Relaxed structures from a DFT study of Al on Zr's site next to C on O's site in ZrO2 (P21/c); at a 3-fold site of O

They can include metastable forms, forms that only their symmetry keeps from distorting, and reference structures, such as a clean host or a free molecule. Many lattices were held, and may come from another functional. Learned potentials proposed many of the starting structures, and made any amorphous part.

A supercell with the defect (1 Al, 1 C, 47 O and 23 Zr atoms, charge +1), relaxed in r2SCAN:
72
Lattice="-6.0151 5.2249 5.2704 -6.0151 -5.2249 5.2704 3.43 0 10.5114" pbc="T T T"
C -2.9 -0.503 3.407
Al -1.092 -0.023 3.833
Zr -4.744 2.453 4.215
O -3.226 -1.54 4.342
O -0.975 1.277 5.125
O -0.642 -1.214 5.297
O -5.833 -1.294 5.402
O -5.745 3.906 5.376
O -3.887 -3.47 6.005
O -3.866 1.635 5.951
Zr -2.188 -2.34 6.304
Zr -2.171 2.797 6.323
Zr -5.113 0.195 6.769
Zr 0.064 0.229 6.792
O -3.407 -0.914 7.092
O -1.525 1.347 7.748
O -6.625 -3.899 7.835
O -6.677 1.353 7.784
O -6.206 -1.326 8.022
O -1.051 -1.326 7.977
O -6.177 3.958 8.011
O -4.323 0.932 8.636
O -4.314 -4.322 8.675
O -9.521 0.87 8.715
O 0.798 0.902 8.697
Zr -7.795 -0.212 8.997
Zr -2.618 -0.197 8.971
Zr 2.496 -0.228 8.985
Zr -5.484 -2.767 9.423
Zr -5.525 2.406 9.401
O -8.933 -1.852 9.623
O -3.813 -1.668 9.741
O -3.813 3.534 9.736
O -7.121 1.316 10.376
O -1.989 1.278 10.399
O -1.486 -1.285 10.626
O -6.661 -1.243 10.639
O -4.741 -3.496 11.335
O -4.763 1.72 11.296
O 0.37 1.654 11.428
Zr -3.07 -2.385 11.636
Zr -3.04 2.82 11.624
Zr -11.07 0.235 12.045
Zr -5.983 0.248 12.043
Zr -0.84 0.13 12.054
O -9.378 -0.912 12.304
O -4.282 -0.87 12.364
O -4.283 4.285 12.386
O 0.695 -1.129 12.579
O -2.418 -3.912 13.025
O -7.55 1.379 13.008
O -2.238 1.338 13.119
O -2.023 -1.387 13.269
O -7.058 -1.345 13.286
O -1.941 3.887 13.271
O -5.189 0.944 13.937
Zr -8.62 -0.219 14.253
Zr -3.532 -0.242 14.283
Zr -1.348 -2.875 14.649
Zr -6.423 -2.834 14.703
Zr -6.416 2.404 14.684
O -4.716 -1.746 15.023
O -4.729 3.58 15.106
O -2.855 -4 15.701
O -7.964 1.265 15.657
O -2.852 1.27 15.69
O -7.494 -1.284 15.921
O -5.626 1.69 16.572
Zr -3.941 -2.419 16.936
Zr -3.927 2.808 16.931
Zr -6.834 0.215 17.309
O -5.108 -0.881 17.608

A supercell with the defect (1 Al, 1 C, 47 O and 23 Zr atoms, charge +1), relaxed in HSE06:
72
Lattice="-6.0151 5.2249 5.2704 -6.0151 -5.2249 5.2704 3.43 0 10.5114" pbc="T T T"
C -2.898 -0.527 3.388
Al -1.101 -0.024 3.83
Zr -4.756 2.468 4.227
O -3.233 -1.539 4.34
O -0.964 1.279 5.12
O -0.649 -1.219 5.309
O -5.844 -1.291 5.408
O -5.759 3.906 5.381
O -3.863 1.628 5.937
O -3.878 -3.481 5.99
Zr -2.191 -2.34 6.306
Zr -2.181 2.804 6.324
Zr -5.107 0.198 6.772
Zr 0.066 0.233 6.793
O -3.414 -0.926 7.105
O -1.515 1.348 7.743
O -6.614 -3.892 7.828
O -6.666 1.353 7.78
O -6.217 -1.323 8.029
O -1.064 -1.321 7.986
O -6.173 3.958 8.011
O -4.311 0.949 8.618
O -4.304 -4.303 8.658
O -9.513 0.883 8.694
O 0.806 0.92 8.68
Zr -7.798 -0.213 8.996
Zr -2.622 -0.195 8.971
Zr 2.485 -0.226 8.983
Zr -5.481 -2.768 9.426
Zr -5.52 2.406 9.403
O -8.954 -1.825 9.653
O -3.827 -1.647 9.76
O -3.822 3.551 9.755
O -7.107 1.316 10.373
O -1.978 1.282 10.394
O -1.496 -1.287 10.635
O -6.674 -1.245 10.648
O -4.729 -3.51 11.316
O -4.748 1.704 11.277
O 0.383 1.637 11.411
Zr -3.075 -2.381 11.634
Zr -3.044 2.825 11.622
Zr -5.976 0.253 12.045
Zr -0.828 0.125 12.064
Zr -11.069 0.239 12.052
O -9.388 -0.92 12.325
O -4.293 -0.885 12.384
O -4.296 4.273 12.403
O 0.688 -1.155 12.584
O -2.406 -3.909 13.019
O -7.534 1.382 13.002
O -2.21 1.344 13.124
O -2.036 -1.387 13.275
O -7.072 -1.342 13.296
O -1.959 3.894 13.277
O -5.174 0.963 13.917
Zr -8.625 -0.22 14.251
Zr -3.536 -0.244 14.282
Zr -1.343 -2.877 14.648
Zr -6.422 -2.834 14.708
Zr -6.411 2.403 14.685
O -4.728 -1.729 15.04
O -4.737 3.592 15.119
O -7.951 1.266 15.649
O -2.842 -4 15.694
O -2.845 1.273 15.689
O -7.505 -1.285 15.929
O -5.613 1.67 16.55
Zr -3.946 -2.413 16.93
Zr -3.929 2.799 16.925
Zr -6.831 0.217 17.309
O -5.12 -0.9 17.629

A supercell with the defect (1 Al, 1 C, 47 O and 23 Zr atoms, charge +1), relaxed in PBEsol:
72
Lattice="-6.0151 5.2249 5.2704 -6.0151 -5.2249 5.2704 3.43 0 10.5114" pbc="T T T"
C -2.896 -0.528 3.394
Al -1.091 -0.02 3.833
Zr -4.748 2.453 4.219
O -3.233 -1.542 4.333
O -0.972 1.286 5.134
O -0.64 -1.217 5.307
O -5.835 -1.291 5.401
O -5.747 3.91 5.373
O -3.881 -3.472 6
O -3.866 1.643 5.955
Zr -2.182 -2.337 6.308
Zr -2.169 2.808 6.326
Zr -5.115 0.203 6.767
Zr 0.064 0.235 6.797
O -3.408 -0.914 7.089
O -6.616 -3.889 7.83
O -1.523 1.348 7.753
O -6.676 1.351 7.782
O -6.208 -1.324 8.022
O -1.055 -1.327 7.98
O -6.175 3.949 8.002
O -4.321 0.931 8.634
O -4.315 -4.325 8.678
O -9.519 0.87 8.709
O 0.803 0.904 8.696
Zr -7.794 -0.218 8.996
Zr -2.618 -0.202 8.967
Zr 2.498 -0.232 8.985
Zr -5.482 -2.771 9.425
Zr -5.526 2.398 9.4
O -8.94 -1.842 9.636
O -3.815 -1.667 9.744
O -3.816 3.533 9.739
O -7.119 1.315 10.377
O -1.991 1.278 10.399
O -1.489 -1.283 10.624
O -6.661 -1.24 10.64
O -4.735 -3.496 11.334
O -4.76 1.719 11.293
O 0.373 1.652 11.418
Zr -3.067 -2.377 11.636
Zr -3.039 2.828 11.625
Zr -0.85 0.141 12.045
Zr -11.067 0.243 12.045
Zr -5.986 0.256 12.044
O -9.377 -0.908 12.313
O -4.284 -0.871 12.368
O -4.287 4.285 12.39
O 0.683 -1.131 12.575
O -2.417 -3.909 13.023
O -7.547 1.381 13.01
O -2.238 1.345 13.117
O -2.019 -1.384 13.271
O -7.06 -1.347 13.287
O -1.944 3.89 13.271
O -5.186 0.944 13.935
Zr -8.617 -0.228 14.256
Zr -3.531 -0.249 14.281
Zr -1.351 -2.884 14.648
Zr -6.426 -2.841 14.706
Zr -6.416 2.397 14.686
O -4.72 -1.743 15.025
O -4.73 3.577 15.106
O -2.854 -4.001 15.701
O -7.96 1.264 15.658
O -2.85 1.271 15.69
O -7.497 -1.283 15.921
O -5.621 1.688 16.569
Zr -3.937 -2.41 16.932
Zr -3.921 2.812 16.927
Zr -6.835 0.221 17.31
O -5.114 -0.887 17.613

A supercell with the defect (1 Al, 1 C, 47 O and 23 Zr atoms, charge +1), relaxed in RPBE:
72
Lattice="-6.0151 5.2249 5.2704 -6.0151 -5.2249 5.2704 3.43 0 10.5114" pbc="T T T"
C -2.912 -0.486 3.407
Al -1.098 -0.022 3.83
Zr -4.73 2.435 4.205
O -3.229 -1.534 4.335
O -0.987 1.279 5.134
O -0.633 -1.215 5.298
O -5.826 -1.294 5.4
O -5.727 3.905 5.367
O -3.897 -3.456 6.024
O -3.866 1.638 5.96
Zr -2.184 -2.335 6.308
Zr -2.166 2.797 6.321
Zr -5.119 0.196 6.77
Zr 0.064 0.231 6.794
O -3.401 -0.902 7.08
O -6.638 -3.894 7.83
O -1.536 1.348 7.754
O -6.689 1.353 7.786
O -6.197 -1.328 8.019
O -1.041 -1.331 7.974
O -6.172 3.949 8.002
O -4.333 -4.346 8.698
O -9.533 0.851 8.74
O -4.334 0.916 8.656
O 0.787 0.879 8.722
Zr -7.795 -0.216 8.996
Zr -2.615 -0.2 8.971
Zr 2.505 -0.237 8.984
Zr -5.488 -2.77 9.423
Zr -5.529 2.402 9.401
O -8.911 -1.888 9.588
O -3.8 -1.691 9.72
O -3.803 3.514 9.714
O -7.137 1.315 10.379
O -2.003 1.277 10.402
O -1.476 -1.28 10.62
O -6.651 -1.239 10.634
O -4.777 1.74 11.316
O -4.757 -3.472 11.362
O 0.354 1.677 11.449
Zr -3.068 -2.381 11.636
Zr -3.036 2.821 11.623
Zr -11.072 0.237 12.041
Zr -5.988 0.252 12.043
Zr -0.845 0.139 12.051
O -9.367 -0.898 12.279
O -4.267 -0.846 12.34
O -4.27 4.301 12.366
O 0.708 -1.1 12.564
O -2.43 -3.911 13.028
O -7.565 1.381 13.013
O -2.252 1.335 13.121
O -2.012 -1.388 13.267
O -7.046 -1.349 13.279
O -1.926 3.879 13.264
O -5.202 0.927 13.958
Zr -8.618 -0.224 14.251
Zr -3.53 -0.245 14.282
Zr -1.353 -2.878 14.652
Zr -6.426 -2.838 14.701
Zr -6.421 2.4 14.686
O -4.706 -1.765 14.999
O -4.718 3.562 15.087
O -2.869 -4.006 15.704
O -7.978 1.263 15.661
O -2.858 1.266 15.691
O -7.484 -1.279 15.914
O -5.638 1.709 16.594
Zr -3.942 -2.416 16.936
Zr -3.92 2.813 16.927
Zr -6.838 0.219 17.308
O -5.096 -0.857 17.583
